Fe7Pd (space group Pmmm) | EAM (force field) | minimum optical phonon frequency ω_min at the Γ point (imaginary modes negative) 76.56 cm-1
CdHgSSe (space group P3m1) | Stillinger-Weber (force field) | bulk modulus 59 GPa
Mn2La3O7 (space group No. 139) | PBEsol (remark: doubtful) | G_VRH 74.77 GPa | VRH Young's modulus 195.0 GPa | single-crystal elastic constant C11 293.2 GPa | single-crystal elastic constant C12 90.92 GPa | single-crystal elastic constant C13 112.1 GPa | single-crystal elastic constant C33 277.5 GPa
Pb2Se3 (space group No. 167) | LDA | density of electronic states g(E) within roughly 0.2 eV on either side of the Fermi level 0.872 states/eV per atom
TaSbRh6 (space group P4/mmm), -3.6% uniaxial strain along [110], other dimensions held | HSE06 | computed band gap Eg 0.0 eV
B4SbAsP2 (space group Pm) | evGW0@r2SCAN | computed band gap Eg 1.0 eV
Sc2Sn2O7 (space group Fd-3m) | rigid-ion Morse (force field) | minimum optical phonon frequency ω_min at the Γ point (imaginary modes negative) -134.0 cm-1
Au3Ba6Sb2As (space group No. 12), C2/m order | PET-OMat-S (machine-learned potential) | transverse acoustic velocity vT in polycrystalline form 1.471 km/s | Debye temperature ΘD from the average sound velocity 149.5 K
CSe2 (space group No. 136) | r2SCAN0 | computed band gap Eg 4.2 eV
Ga4P2AsSb (space group No. 156) | GFN1-xTB (tight binding) (remark: without LO-TO splitting) | highest optical phonon frequency at Γ 333 cm-1
InNiSc2O6 (space group No. 146) | optB88-vdW (remark: doubtful: it includes the strain energy of another functional's geometry) | formation energy -2.6 eV atom⁻¹
RuMoSi (space group No. 187), on the lattice of MoRuGe | OFR2 | density of electronic states g(E) within roughly 0.2 eV on either side of the Fermi level 0.388 states/eV per atom | average Fermi velocity 5.064 10⁵ m/s
TiSHCl (space group No. 160), -1.6% biaxial strain in the (0001) plane | r2SCAN+D3(BJ) | hole conductivity effective mass (directional harmonic mean) 0.999 mₑ | ΔE vs. the undeformed cell 6.007 meV per atom | mean in-plane normal stress in the tension-positive convention -4.262 GPa
BiAlPd6 (space group No. 38) | r2SCAN | atomic volume 16 Å³/atom
rhombohedral AlBiO3, -2.4% uniaxial strain along [11-20] | PBEsol (remark: doubtful) | hole conductivity effective mass (directional harmonic mean) 1.658 mₑ
CrMn2I6 (space group C2/m), +1% biaxial strain in the (001) plane | HSE06 | computed band gap Eg 2.0 eV
ZnLa2Si (space group No. 123) | PBEsol (remark: doubtful) | density of electronic states g(E) within roughly 0.2 eV on either side of the Fermi level 0.556 states/eV per atom
CrB3 (space group No. 166) | PET-OMat-S (machine-learned potential) | atomic volume 8 Å³/atom
InZrNbC (space group No. 164) | PBEsol (remark: without LO-TO splitting) | highest optical phonon frequency at Γ 620 cm-1
AlNiCl6 (space group No. 12), +4.5% biaxial strain in the (100) plane | rev-vdW-DF2 | net spin moment 0.1 Bohr magnetons per atom
Cs2NbI6 (space group Fm-3m), +2.4% biaxial strain in the (110) plane | PET-OMAD-S (machine-learned potential) | atomic volume 42 Å³/atom
RbMgCrCl6 (space group P312), spins ferromagnetic | r2SCAN | formation energy -1.9 eV atom⁻¹
Ta2TiW2C5 (space group No. 160) | r2SCAN | formation energy -0.4 eV atom⁻¹
Ga4Al3N3As4 (space group Imm2) | r2SCAN | atomic volume 17 Å³/atom
TeO2 (space group No. 15), +1.5% shear strain between [100] and [010] | mBEEF | hole conductivity effective mass (directional harmonic mean) 1.133 mₑ
Ga7N3As3Sb (space group No. 44), +1% uniaxial strain along [100] | SOGGA11 | atomic volume 18 Å³/atom
Ni3CuCo6Ru6 (space group No. 42) | r2SCAN | net spin moment 1.0 Bohr magnetons per atom
Ta2NiAs (space group P21/m) | r2SCAN | atomic volume 15 Å³/atom
MnAg2Sr2O2Se2 (space group No. 139) | r2SCAN | density of electronic states g(E) within roughly 0.2 eV on either side of the Fermi level 0.130 states/eV per atom | spin polarization ratio near the Fermi energy -24.10 % | highest spin moment of any atom 4.097 Bohr magnetons
SrSiVBiO8 (space group No. 143) | PBEsol | atomic volume 13 Å³/atom
CrPt6Mn (space group P4/mmm) | revTPSS | atomic volume 14 Å³/atom
C6H6O7 (space group P212121), at 1 GPa | HSE06+D3(BJ) | computed direct gap Eg,dir 6.252 eV | hole conductivity effective mass (directional harmonic mean) 7.102 mₑ